First-principles data

## adsorbate-free Ta (110) facet, surface Ta atom (bonded to H and 10 Ta; level with the adsorbate-free surface's top heavy atom; one of 3 alike) beside reacted AsH3 (split into As (on Ta) and 3 × H (on Ta)), θ = 0.81 nm⁻²
r²SCAN+rVV10 results
remark: other products may be lower
length of the Ta–H bond: 2.00 Å
minimum Ta–Ta bond length: 2.76 Å
longest Ta–Ta bond: 3.31 Å